Relaxed structures from a DFT study of Si substituting for Al at the coincidence interface of NiAl(110) with Ta-terminated WC-type TaN(0001)

They can include metastable forms and reference structures, such as a clean host or a free molecule. Learned potentials proposed many of the starting structures, and made any amorphous part.

A slab (Al77N60Ni78SiTa80), relaxed in r2SCAN with the first 66 atoms held:
296
Lattice="-8.5906 8.0993 0 -5.7271 -12.149 0 0 0 34.22" pbc="T T F"
N -5.776 -12.077 13.678
N -7.926 -10.06 13.691
N -5.057 -9.253 13.666
N -7.192 -7.238 13.715
N -4.347 -6.405 13.658
N -9.377 -5.212 13.719
N -6.496 -4.389 13.7
N -3.619 -3.574 13.664
N -11.529 -3.186 13.681
N -8.662 -2.391 13.712
N -5.774 -1.571 13.706
N -2.891 -0.736 13.701
N -10.801 -0.348 13.687
N -7.946 0.446 13.712
N -5.075 1.257 13.721
N -10.095 2.502 13.665
N -7.24 3.281 13.685
N -4.354 4.089 13.689
N -9.35 5.323 13.689
N -6.504 6.116 13.692
Ta -6.258 -10.439 15.127
Ta -10.57 -6.49 15.116
Ta -4.807 -4.744 15.087
Ta -12.706 -4.4 15.136
Ta -1.972 -3.976 15.134
Ta -4.045 -1.955 15.143
Ta -12.017 -1.556 15.139
Ta -1.183 -1.141 15.142
Ta -11.3 1.288 15.13
Ta -8.502 2.066 15.136
Ta -8.389 -8.433 15.154
Ta -5.473 -7.631 15.151
Ta -7.681 -5.612 15.211
Ta -9.924 -3.611 15.167
Ta -6.971 -2.798 15.161
Ta -9.159 -0.771 15.153
Ta -6.274 0.002 15.209
Ta -3.388 0.92 15.209
Ta -5.632 2.887 15.154
Ta -7.689 4.861 15.161
Ni -6.776 -7.657 17.292
Ni -6.16 -3.87 17.343
Ni -3.618 -3.742 17.341
Ni -8.66 -3.427 17.311
Ni -9.226 4.608 17.335
Al -5 -9.488 17.447
Ni -9.249 -7.402 17.401
Al -4.876 -5.99 17.439
Ni -12.14 -3.371 17.392
Ni -11.786 0.283 17.415
Ni -0.622 0.339 17.368
Ni -8.971 0.642 17.386
Ni -6.026 4.74 17.429
Al -7.783 -9.829 17.483
Al -10.506 -5.218 17.467
Al -10.401 -1.681 17.462
Al -2.237 -1.731 17.526
Al -7.613 -1.33 17.498
Al -10.517 2.52 17.458
Al -7.501 2.811 17.491
Al -7.726 6.531 17.461
Al -5.051 -1.598 17.575
Ni -3.52 0.257 17.595
Ni -6.215 0.777 17.558
Al -4.656 2.576 17.6
Al -7.745 -5.571 17.841
Si -5.747 -12.122 4.583
Ta -6.269 -10.45 6.48
Ta -8.407 -8.432 6.514
Ta -5.552 -7.622 6.51
Ta -10.53 -6.427 6.515
Ta -7.684 -5.609 6.518
Ta -4.832 -4.809 6.506
Ta -12.662 -4.41 6.488
Ta -1.98 -4.013 6.505
Ta -9.814 -3.593 6.515
Ta -6.974 -2.776 6.508
Ta -4.124 -1.984 6.512
Ta -11.997 -1.578 6.494
Ta -1.272 -1.183 6.482
Ta -9.128 -0.756 6.503
Ta -6.249 0.06 6.508
Ta -3.385 0.863 6.499
Ta -11.276 1.253 6.498
Ta -8.401 2.084 6.503
Ta -5.542 2.892 6.507
Ta -7.694 4.927 6.491
N -5.782 -12.094 7.947
N -5.06 -9.25 7.976
N -10.075 -8.043 7.982
N -7.215 -7.229 7.984
N -4.352 -6.425 7.973
N -9.354 -5.209 7.986
N -6.499 -4.397 7.981
N -3.639 -3.593 7.976
N -11.494 -3.18 7.981
N -8.643 -2.375 7.98
N -5.784 -1.564 7.98
N -2.934 -0.755 7.98
N -10.795 -0.356 7.964
N -7.928 0.459 7.971
N -5.062 1.27 7.971
N -2.216 2.086 7.981
N -10.078 2.481 7.968
N -7.213 3.298 7.964
N -9.36 5.306 7.974
N -6.489 6.117 7.98
Ta -6.262 -10.471 9.368
Ta -8.41 -8.447 9.389
Ta -5.546 -7.636 9.381
Ta -10.556 -6.424 9.388
Ta -7.693 -5.61 9.394
Ta -4.831 -4.801 9.379
Ta -12.703 -4.399 9.371
Ta -1.965 -3.993 9.375
Ta -9.839 -3.587 9.389
Ta -6.978 -2.775 9.389
Ta -4.116 -1.965 9.385
Ta -11.988 -1.563 9.374
Ta -1.251 -1.157 9.369
Ta -9.124 -0.753 9.382
Ta -6.262 0.058 9.388
Ta -3.4 0.868 9.384
Ta -11.272 1.271 9.373
Ta -8.409 2.08 9.377
Ta -5.546 2.89 9.384
Ta -7.693 4.914 9.374
N -5.782 -12.091 10.814
N -7.932 -10.068 10.829
N -5.068 -9.257 10.82
N -7.217 -7.228 10.838
N -4.35 -6.421 10.818
N -9.359 -5.211 10.84
N -6.505 -4.398 10.835
N -3.635 -3.581 10.822
N -11.51 -3.185 10.825
N -8.647 -2.374 10.835
N -5.784 -1.561 10.837
N -2.918 -0.748 10.83
N -10.793 -0.35 10.822
N -7.929 0.457 10.832
N -5.067 1.267 10.838
N -10.078 2.485 10.818
N -7.216 3.291 10.827
N -4.354 4.099 10.833
N -9.361 5.325 10.82
N -6.5 6.127 10.825
Ta -6.259 -10.467 12.256
Ta -8.408 -8.447 12.275
Ta -5.544 -7.63 12.262
Ta -10.557 -6.429 12.268
Ta -7.694 -5.613 12.295
Ta -4.83 -4.795 12.251
Ta -12.704 -4.401 12.258
Ta -1.963 -3.984 12.253
Ta -9.843 -3.593 12.278
Ta -6.981 -2.777 12.28
Ta -4.109 -1.957 12.271
Ta -11.989 -1.562 12.259
Ta -1.245 -1.15 12.263
Ta -9.127 -0.759 12.274
Ta -6.26 0.052 12.289
Ta -3.396 0.869 12.285
Ta -11.273 1.276 12.255
Ta -8.412 2.075 12.266
Ta -5.548 2.88 12.277
Ta -7.694 4.914 12.265
Ni -3.431 -5.67 19.428
Al -13.471 -3.557 19.445
Ni -11.996 -1.539 19.419
Ni -6.354 -9.672 19.486
Al -4.867 -7.681 19.481
Al -10.549 -7.564 19.54
Ni -11.958 -5.511 19.453
Al -4.849 -3.61 19.505
Al -2.025 -3.604 19.467
Al -10.519 -3.491 19.486
Ni -9.027 -1.503 19.505
Al -2.007 0.429 19.515
Al -10.5 0.481 19.457
Al -7.67 0.563 19.531
Ni -9.092 2.552 19.458
Al -7.683 4.612 19.467
Ni -9.188 6.551 19.46
Al -7.746 -7.629 19.557
Ni -6.199 -5.628 19.613
Al -7.635 -3.533 19.556
Ni -3.505 -1.567 19.591
Ni -6.277 -1.496 19.62
Al -4.857 0.51 19.599
Ni -3.383 2.493 19.6
Ni -6.219 2.581 19.572
Ni -9.198 -5.553 19.655
Al -4.841 -9.629 21.492
Ni -6.254 -7.588 21.539
Ni -9.134 -3.571 21.547
Ni -12.024 -3.536 21.472
Ni -3.403 -3.524 21.538
Al -10.561 -1.537 21.497
Al -1.971 -1.535 21.547
Ni -11.97 0.47 21.476
Ni -9.138 0.494 21.531
Ni -0.548 0.491 21.515
Al -10.567 2.521 21.499
Al -7.726 2.535 21.547
Ni -9.15 4.548 21.486
Ni -6.292 4.53 21.533
Al -7.718 6.572 21.502
Al -7.688 -9.623 21.572
Ni -9.144 -7.579 21.586
Al -10.619 -5.567 21.578
Al -7.686 -5.575 21.579
Al -4.781 -5.588 21.565
Ni -6.234 -3.57 21.581
Al -7.705 -1.531 21.582
Al -4.846 -1.521 21.614
Ni -6.285 0.52 21.598
Ni -3.398 0.492 21.59
Al -4.833 2.53 21.59
Al -4.809 -7.592 23.538
Al -13.428 -3.551 23.531
Al -10.592 -3.563 23.541
Ni -12 -1.536 23.543
Al -10.575 0.491 23.542
Ni -6.239 -9.604 23.56
Al -7.683 -7.591 23.571
Ni -12.036 -5.595 23.571
Ni -9.147 -5.582 23.59
Ni -6.24 -5.559 23.59
Ni -3.369 -5.562 23.592
Al -7.706 -3.557 23.569
Al -4.796 -3.541 23.602
Al -1.963 -3.544 23.577
Ni -9.162 -1.548 23.562
Ni -6.276 -1.536 23.604
Ni -3.369 -1.503 23.616
Al -7.726 0.487 23.574
Al -4.839 0.506 23.591
Al -1.954 0.517 23.573
Ni -9.167 2.512 23.585
Ni -6.3 2.514 23.585
Ni -3.397 2.547 23.584
Al -7.743 4.543 23.564
Al -4.865 4.545 23.572
Ni -9.137 6.586 23.587
Ni -6.251 -11.637 25.561
Al -7.687 -9.614 25.587
Al -4.828 -9.619 25.583
Ni -9.139 -7.596 25.562
Ni -6.239 -7.588 25.559
Al -10.585 -5.581 25.588
Al -7.7 -5.578 25.593
Al -4.826 -5.566 25.588
Ni -12.012 -3.552 25.557
Ni -9.155 -3.563 25.555
Ni -6.274 -3.55 25.567
Ni -3.369 -3.536 25.643
Al -10.576 -1.533 25.58
Al -7.722 -1.533 25.593
Al -4.842 -1.519 25.597
Ni -11.989 0.495 25.556
Ni -9.155 0.489 25.561
Ni -6.288 0.496 25.58
Ni -3.391 0.508 25.567
Al -7.715 2.518 25.587
Al -4.842 2.52 25.595
Ni -6.287 4.535 25.564
Ni -9.153 4.55 25.633
Al -7.7 6.571 25.586
Al -1.958 -1.529 25.66
Al -10.566 2.54 25.652
Ni -6.263 -9.623 27.498
Ni -11.99 -5.577 27.513
Ni -9.145 -5.58 27.497
Ni -6.276 -5.573 27.503
Ni -3.493 -5.602 27.511
Ni -11.992 -1.521 27.5
Ni -9.149 -1.528 27.5
Ni -6.289 -1.526 27.507
Ni -3.493 -1.488 27.507
Ni -9.051 2.492 27.51
Ni -6.274 2.52 27.506
Ni -3.398 2.525 27.495
Ni -9.03 6.613 27.511
Al -7.696 -7.602 27.674
Al -4.84 -7.604 27.694
Al -10.571 -3.551 27.684
Al -7.718 -3.552 27.681
Al -13.415 -3.537 27.697
Al -4.86 -3.546 27.678
Al -10.572 0.506 27.677
Al -7.711 0.49 27.698
Al -4.843 0.508 27.692
Al -1.965 0.5 27.674
Al -7.687 4.548 27.684
Al -4.837 4.542 27.682
